Simulation summary

Rb2TaTe3 [#2]
functional: r2SCAN+rVV10
n-type DOS effective mass: 5.4 mₑ
Nc at 300 K: 3.2e+20 cm^-3
energy offset of the second conduction band from the first: 0.01 eV
mh: 4.9 mₑ
hole DOS effective mass: 5.7 mₑ
valence band effective density of states Nv at 300 K: 3.4e+20 cm^-3

Fr2BaAm2O7 [#139]
functional: r2SCAN
n-type DOS effective mass: 20 mₑ
Nc at 300 K: 2.3e+21 cm^-3
energy offset of the next same-spin conduction band: 0.00 eV
mh: 4.6 mₑ
hole DOS effective mass: 9.6 mₑ
valence band effective density of states Nv at 300 K: 7.4e+20 cm^-3

Ba3CaMo2O9 [#5]
functional: r2SCAN+U
n-type DOS effective mass: 4.5 mₑ
Nc at 300 K: 2.4e+20 cm^-3
energy offset of the next same-spin conduction band: 0.33 eV
mh: 3.5 mₑ
hole DOS effective mass: 3.0 mₑ
valence band effective density of states Nv at 300 K: 1.3e+20 cm^-3

IrTaO4 [#109]
functional: r2SCAN
n-type DOS effective mass: 6.8 mₑ
Nc at 300 K: 4.5e+20 cm^-3
energy offset of the second conduction band from the first: 0.13 eV
mh: 1.3 mₑ
hole DOS effective mass: 2.0 mₑ
valence band effective density of states Nv at 300 K: 7.3e+19 cm^-3

Er3GaS6 [#36]
functional: r2SCAN
n-type DOS effective mass: 2.5 mₑ
Nc at 300 K: 9.7e+19 cm^-3
energy offset of the second conduction band from the first: 0.00 eV
mh: 0.77 mₑ
hole DOS effective mass: 1.8 mₑ
valence band effective density of states Nv at 300 K: 6e+19 cm^-3

Cs2ZrO3 [Cmcm]
functional: r2SCAN
n-type DOS effective mass: 1.0 mₑ
Nc at 300 K: 2.6e+19 cm^-3
energy offset of the second conduction band from the first: 0.50 eV
mh: 4.0 mₑ
hole DOS effective mass: 7.8 mₑ
valence band effective density of states Nv at 300 K: 5.5e+20 cm^-3

CsCrP2Se2S5 [#5]
functional: r2SCAN+rVV10
n-type DOS effective mass: 8.6 mₑ
Nc at 300 K: 6.3e+20 cm^-3
energy offset of the next same-spin conduction band: 0.00 eV
mh: 2.2 mₑ
hole DOS effective mass: 3.7 mₑ
valence band effective density of states Nv at 300 K: 1.8e+20 cm^-3

CsCdIBr2 [#11]
functional: r2SCAN+rVV10
n-type DOS effective mass: 0.45 mₑ
Nc at 300 K: 7.6e+18 cm^-3
energy offset of the second conduction band from the first: 0.40 eV
mh: 4.4 mₑ
hole DOS effective mass: 5.0 mₑ
valence band effective density of states Nv at 300 K: 2.8e+20 cm^-3

Rb8O3Cl2 [#12]
functional: r2SCAN+rVV10
n-type DOS effective mass: 0.45 mₑ
Nc at 300 K: 7.5e+18 cm^-3
energy offset of the second conduction band from the first: 1.53 eV
mh: 12 mₑ
hole DOS effective mass: 12 mₑ
valence band effective density of states Nv at 300 K: 1.1e+21 cm^-3

RaPr2PdO5 [#127]
functional: r2SCAN
n-type DOS effective mass: 9.0 mₑ
Nc at 300 K: 6.8e+20 cm^-3
energy offset of the second conduction band from the first: 0.00 eV
mh: 4.3 mₑ
hole DOS effective mass: 9.4 mₑ
valence band effective density of states Nv at 300 K: 7.3e+20 cm^-3

Na2CuVF7 [#62]
functional: r2SCAN+U
n-type DOS effective mass: 4.6 mₑ
Nc at 300 K: 2.5e+20 cm^-3
energy offset of the next same-spin conduction band: 0.00 eV
energy offset to the CBM of the other spin channel: 2.31 eV
mh: 7.4 mₑ
hole DOS effective mass: 3.8 mₑ

K4AgF5 [#87]
functional: r2SCAN
n-type DOS effective mass: 0.64 mₑ
Nc at 300 K: 1.3e+19 cm^-3
energy offset of the second conduction band from the first: 3.89 eV
mh: 4.0 mₑ
hole DOS effective mass: 14 mₑ
valence band effective density of states Nv at 300 K: 1.3e+21 cm^-3

FrHgPo [#71]
functional: r2SCAN+rVV10
n-type DOS effective mass: 0.57 mₑ
Nc at 300 K: 1.1e+19 cm^-3
energy offset of the second conduction band from the first: 1.32 eV
mh: 0.17 mₑ
hole DOS effective mass: 1.2 mₑ
valence band effective density of states Nv at 300 K: 3.5e+19 cm^-3

RbCaSb [#129]
functional: r2SCAN+rVV10
n-type DOS effective mass: 1.6 mₑ
Nc at 300 K: 5.1e+19 cm^-3
energy offset of the second conduction band from the first: 0.00 eV
mh: 3.2 mₑ
hole DOS effective mass: 12 mₑ
valence band effective density of states Nv at 300 K: 1e+21 cm^-3

C11H19N3O6 [#2]
functional: r2SCAN+rVV10
n-type DOS effective mass: 12 mₑ
Nc at 300 K: 9.8e+20 cm^-3
energy offset of the second conduction band from the first: 0.01 eV
mh: 29 mₑ
hole DOS effective mass: 14 mₑ
valence band effective density of states Nv at 300 K: 1.3e+21 cm^-3

Yb2(C2O4)(HPO3)2·4H2O [P-1]
functional: r2SCAN
n-type DOS effective mass: 15 mₑ
Nc at 300 K: 1.4e+21 cm^-3
energy offset of the next same-spin conduction band: 0.00 eV
energy offset to the CBM of the other spin channel: 3.22 eV
mh: 6.4 mₑ
hole DOS effective mass: 4.7 mₑ

Mg(NO3)2 [P-3m1]
functional: r2SCAN+rVV10
n-type DOS effective mass: 1.2 mₑ
Nc at 300 K: 3.4e+19 cm^-3
energy offset of the second conduction band from the first: 1.47 eV
mh: 2.3 mₑ
hole DOS effective mass: 2.7 mₑ
valence band effective density of states Nv at 300 K: 1.1e+20 cm^-3

Ba9Y2Si6O24 [#148]
functional: r2SCAN
n-type DOS effective mass: 0.54 mₑ
Nc at 300 K: 9.9e+18 cm^-3
energy offset of the second conduction band from the first: 0.08 eV
mh: 12 mₑ
hole DOS effective mass: 15 mₑ
valence band effective density of states Nv at 300 K: 1.5e+21 cm^-3

magnesium metasilicate [#60]
functional: r2SCAN
n-type DOS effective mass: 0.44 mₑ
Nc at 300 K: 7.4e+18 cm^-3
energy offset of the second conduction band from the first: 1.78 eV
mh: 4.6 mₑ
hole DOS effective mass: 5.9 mₑ
valence band effective density of states Nv at 300 K: 3.6e+20 cm^-3

Cs2NaMnF6 [#12]
functional: r2SCAN+U
n-type DOS effective mass: 11 mₑ
Nc at 300 K: 9.7e+20 cm^-3
energy offset of the next same-spin conduction band: 0.14 eV
energy offset to the CBM of the other spin channel: 2.09 eV
hole DOS effective mass: 16 mₑ
valence band effective density of states Nv at 300 K: 1.6e+21 cm^-3

Ra(OH)Cl·2H2O [#129]
functional: r2SCAN+rVV10
n-type DOS effective mass: 0.38 mₑ
Nc at 300 K: 6e+18 cm^-3
energy offset of the second conduction band from the first: 0.10 eV
mh: 6.5 mₑ
hole DOS effective mass: 9.5 mₑ
valence band effective density of states Nv at 300 K: 7.3e+20 cm^-3

C9H18CoN3OS2 [#2]
functional: r2SCAN+rVV10
n-type DOS effective mass: 12 mₑ
Nc at 300 K: 1e+21 cm^-3
energy offset of the second conduction band from the first: 0.02 eV
mh: 31 mₑ
hole DOS effective mass: 13 mₑ
valence band effective density of states Nv at 300 K: 1.2e+21 cm^-3

CsGdBeS3 [#63]
functional: r2SCAN+rVV10
n-type DOS effective mass: 0.94 mₑ
Nc at 300 K: 2.3e+19 cm^-3
energy offset of the next same-spin conduction band: 0.14 eV
mh: 1.1 mₑ
hole DOS effective mass: 2.2 mₑ
valence band effective density of states Nv at 300 K: 8.5e+19 cm^-3

Sr2ScInSe5 [#36]
functional: r2SCAN+rVV10
n-type DOS effective mass: 0.68 mₑ
Nc at 300 K: 1.4e+19 cm^-3
energy offset of the second conduction band from the first: 0.10 eV
mh: 1.3 mₑ
hole DOS effective mass: 1.4 mₑ
valence band effective density of states Nv at 300 K: 4e+19 cm^-3